DFT results

At the BEEF-vdW level, the trigonal Co2TiP2 (11-20) surface (space group P-3m1) (5.4 Å film) (remark: doubtful: it includes the strain energy of another functional's geometry) shows a γ_surf of 1.89 J m⁻².
At the HISS level, a neutral Se-on-Pt antisite (site 3 of 4) in Pt2Se3Te (space group P3m1) (36-atom cell) shows a D(E) averaged from about 0.4 eV below to about 0.4 eV above EF of 0.159 states/eV per atom.
According to DFT-PBEsol, V_Ta[0] in rhombohedral TaSr3LiO6 (space group R-3c) (44-atom cell, from the pure elements) has a defect formation energy of 16.91 eV.
At the AM05 level, V_Br[0] in tetragonal PdRb2I2Br4 (space group I4/mmm) (36-atom cell) shows a cell spin magnetic moment of 1 μB and a maximum local spin moment of 0.395 μB.
According to DFT-HSE06, the rhombohedral MoBaF6 (11-20) surface (space group R-3m) (7.5 Å film) has a magnetic moment of 0.25 μB per atom.
At the HISS level, the (010) surface of Mg5Rh6Bi (space group Cmmm) (13.2 Å film) shows a computed electronic band gap of 0.00 eV.
At the MACE-MPA-0 (machine-learned potential) level, trigonal GaB5P6 (space group P3m1) shows a formation enthalpy of -0.27 eV per atom.
At the BEEF-vdW level, Rh_In in α-copper indium diselenide (1 in 8) shows a computed E_LUMO − E_HOMO of 0.000 eV.
According to v2-sregTM, CaMg4Au2 (space group P42/mnm) has a D(E) averaged from about 0.4 eV below to about 0.4 eV above EF of 0.418 states/eV per atom.
According to DFT-HSE06, In_Al in tetragonal Al2RhZr (space group P4/mmm) (1 in 16) has a D(E) averaged from about 0.4 eV below to about 0.4 eV above EF of 0.443 states/eV per atom.
At the DFT-r2SCAN level, Ca4Ga2N (space group I41/amd) shows a computed electronic band gap of 0.00 eV.
At the DFT-HSE06 level, monoclinic Al2CuTi3 (space group P2/m) (remark: doubtful: it includes the strain energy of another functional's geometry) shows a formation enthalpy of -0.29 eV per atom.
At the DFT-PBEsol level, monoclinic AlNaSe2 (space group C2/m) shows a bulk modulus K of 20 GPa.
According to HSEsol, orthorhombic Al2Ti (space group Pmmn) has a D(E) averaged from about 0.2 eV below to about 0.2 eV above EF of 0.438 states/eV per atom.
At the DFT-r2SCAN level, a neutral Cs-on-K antisite (next to 3 Bi, 3 Cs and 3 Rb) in CsRb3K2Bi2 (space group P3m1) (32-atom cell, from the pure elements) shows a defect formation energy of 0.23 eV.
At the SCAN+rVV10 level, Ge substituting for Si (site 1 of 2) in CaLaAg4Si4 (space group P4/mmm) (1 in 16) shows a D(E) averaged from about 0.4 eV below to about 0.4 eV above EF of 0.264 states/eV per atom.